| formula | space group | case | method | result |
|---|---|---|---|---|
| InTa3Se6 | P-62m | - | PBEsol | G-modulus 25 GPa; E-modulus 62 GPa |
| Te4S | P3221 | temperature: 300, bands: hse06, carriers: electrons, doping: 19 | strained cells' levels (r2SCAN, without spin-orbit coupling) | conduction-band deformation potential 2.0 eV |
| Ta2WFe | Fm-3m | - | r2SCAN | volume 15.6 A^3/atom |
| BiCd2SbI4 | P2/m | - | r2SCAN+rVV10 | G-modulus 10 GPa; E-modulus 25 GPa |